Task: estimate the HSE06 + spin-orbit coupling result for the phosphorus dopant occupying germanium site 5, surrounded by 3 Ti, 2 Ge and 1 Si, in the film of an a-Ti0.33(Si,Ge)0.67-on-Si0.5Ge0.5 contact (sample 4).
Answer: segregation energy from the bulk -1.42 eV and shift of the electron barrier -0.0706 eV

Q: What does PET-MAD (a learned potential, unrelaxed) give for sulfur incorporated on the silicon site surrounded by 1 Ti, 1 Ge and 3 Si (plane 1, site 2) in sample 19 of Si0.5Ge0.5 contacted with amorphous Ti0.50(Si,Ge)0.50?
A: The segregation energy from the bulk is -0.636 eV.

Q: What does r²SCAN (VASP, relaxed) give for wide sample 3 of the contact of amorphous Ti0.50(Si,Ge)0.50 on Si0.5Ge0.5 with Ge replaced by Ga at plane 5, site 5 (3 Ge and 1 Si neighbours)?
A: The segregation energy from the bulk is -0.236 eV, the shift of the electron barrier is 0.341 eV and the volume added by the dopant is -0.792 Å³.

Q: What does HSE06 + spin-orbit coupling give for a-Hf0.50Si0.50/Si (contact sample 3, dopant: P_Si, plane 4, site 1, NN: 4 Si)?
A: The segregation energy from the bulk is -0.404 eV and the shift of the electron barrier is -0.396 eV.

Q: What does r²SCAN (VASP, relaxed) give for a-Ti0.33Si0.67/Si (contact sample 4, dopant: In_Si, plane 3, site 1, NN: 4 Si)?
A: The segregation energy from the bulk is -0.0634 eV, the shift of the electron barrier is 0.459 eV and the volume added by the dopant is 6.37 Å³.

Q: What does HSE06 + spin-orbit coupling give for P for Si in plane 2 (site 1, with 1 Ti and 4 Si as neighbours) at a contact of amorphous Ti0.50Si0.50 on Si, sample 7?
A: The segregation energy from the bulk is -0.522 eV and the shift of the electron barrier is -0.223 eV.

Q: What does r²SCAN (VASP, relaxed) give for the arsenic dopant occupying germanium site 1, surrounded by 3 Ti, 1 Ge and 1 Si, in the film of an a-Ti0.50(Si,Ge)0.50-on-Si0.5Ge0.5 contact (sample 16)?
A: The segregation energy from the bulk is -1.42 eV, the shift of the electron barrier is 0.0024 eV and the volume added by the dopant is 0.680 Å³.

Q: What does PET-MAD (a learned potential, unrelaxed) give for Sn for Si in the film (site 1, with 4 Si as neighbours) at a contact of amorphous Ti0.33Si0.67 on Si, sample 3?
A: The segregation energy from the bulk is -0.377 eV.

Q: What does PET-MAD (a learned potential, unrelaxed) give for C in a void of the film (site 3, with no as neighbours) at a contact of amorphous Ti0.33Si0.67 on Si, sample 4?
A: The segregation energy from the bulk is 1.22 eV.

Task: estimate the PET-MAD (a learned potential, unrelaxed) result for a-Ti0.50Si0.50/Si (contact sample 26, dopant: B_Si, plane 4, site 1, NN: 4 Si).
Answer: segregation energy from the bulk -0.188 eV

Q: What does PET-MAD (a learned potential, unrelaxed) give for the Sb_Si defect at film site 1 of Si/a-Ti0.50Si0.50 interface sample 20 (coordination environment: 2 Ti, 4 Si)?
A: The segregation energy from the bulk is -0.108 eV.

Task: estimate the r²SCAN (VASP, relaxed) result for Se for Ge in the film (site 3, with 3 Ti, 1 Ge and 2 Si as neighbours) at a contact of amorphous Ti0.50(Si,Ge)0.50 on Si0.5Ge0.5, sample 1.
Answer: segregation energy from the bulk -1.81 eV, shift of the electron barrier -0.0372 eV and volume added by the dopant 7.16 Å³

Q: What does r²SCAN (VASP, relaxed) give for Sb for Si in plane 4 (site 1, with 4 Si as neighbours) at a contact of amorphous Mo0.33Si0.67 on Si, sample 2?
A: The segregation energy from the bulk is -0.457 eV, the shift of the electron barrier is -0.751 eV and the volume added by the dopant is 8.89 Å³.

Task: estimate the PET-MAD (a learned potential, unrelaxed) result for Se for Si in the film (site 1, with 2 Ti and 3 Si as neighbours) at a contact of amorphous Ti0.33Si0.67 on Si, sample 2.
Answer: segregation energy from the bulk -1.26 eV

Task: estimate the PET-MAD (a learned potential, unrelaxed) result for C for Si in plane 1 (site 3, with 1 Hf and 4 Si as neighbours) at a contact of amorphous Hf0.50Si0.50 on Si, sample 4.
Answer: segregation energy from the bulk 0.297 eV

Q: What does HSE06 + spin-orbit coupling give for substitutional B at the Ge site with 6 Ti and 2 Si neighbours (site 11) in the amorphous layer of the a-Ti0.50(Si,Ge)0.50/Si0.5Ge0.5 contact (sample 10)?
A: The segregation energy from the bulk is -0.783 eV and the shift of the electron barrier is -0.0459 eV.

Q: What does PET-MAD (a learned potential, unrelaxed) give for the antimony dopant occupying germanium site 6, surrounded by 7 Ti, 1 Ge and 1 Si, in the film of an a-Ti0.50(Si,Ge)0.50-on-Si0.5Ge0.5 contact (sample 4)?
A: The segregation energy from the bulk is -0.754 eV.

Task: estimate the HSE06 + spin-orbit coupling result for a-Ti0.33Si0.67/Si (contact sample 2, dopant: Al_Si, plane 3, site 4, NN: 4 Si).
Answer: segregation energy from the bulk -0.904 eV and shift of the electron barrier 0.553 eV

Q: What does PET-MAD (a learned potential, unrelaxed) give for the As_Si defect at film site 7 of Si/a-Ti0.50Si0.50 interface sample 1 (coordination environment: 6 Ti, 2 Si)?
A: The segregation energy from the bulk is 0.176 eV.

Q: What does HSE06 + spin-orbit coupling give for In for Si in plane 2 (site 4, with 1 Hf and 4 Si as neighbours) at a contact of amorphous Hf0.50Si0.50 on Si, sample 4?
A: The segregation energy from the bulk is -1.93 eV and the shift of the electron barrier is 0.215 eV.

Q: What does r²SCAN (VASP, relaxed) give for sample 3 of silicon contacted by amorphous Ti0.50Si0.50 with the Si atom at site 4 of plane 1 (adjacent to 4 Ti and 4 Si) replaced by Ga?
A: The segregation energy from the bulk is -1.12 eV, the shift of the electron barrier is 0.0286 eV and the volume added by the dopant is 2.14 Å³.

Q: What does PET-MAD (a learned potential, unrelaxed) give for the S dopant occupying Si site 8 in the amorphous Ti0.50Si0.50 contact film on Si (wide sample 9, neighboring atoms: 5 Ti and 3 Si)?
A: The segregation energy from the bulk is -0.734 eV.

Task: estimate the PET-MAD (a learned potential, unrelaxed) result for the aluminum dopant occupying germanium site 3, surrounded by 4 Ti, 2 Ge and 1 Si, in the film of an a-Ti0.50(Si,Ge)0.50-on-Si0.5Ge0.5 contact (sample 4).
Answer: segregation energy from the bulk -0.0823 eV

Task: estimate the PET-MAD (a learned potential, unrelaxed) result for As in a void of the film (site 1, with 3 Ti and 5 Ge as neighbours) at a contact of amorphous Ti0.50Ge0.50 on Ge, sample 1.
Answer: segregation energy from the bulk 0.26 eV